{"compound": "zinc-blende GaP", "space_group": "F-43m", "system": "Cd on Ga's site next to Cd on Ga's site, charge -1, spin 1/2, about C2v symmetry, nucleus: P with 4 Ga at 2.36 to 2.37 Å, 7.72 Å from the atom with the most spin, mean of 2 alike", "method": "DFT-HSE06", "remark": "the isotropic part lacks core polarization", "smallest-magnitude principal value of the ³¹P hyperfine tensor [MHz]": 2.95, "³¹P hyperfine parameter A_yy (principal value of intermediate magnitude) [MHz]": 3.45, "³¹P principal hyperfine coupling constant (largest in magnitude) [MHz]": 36.5}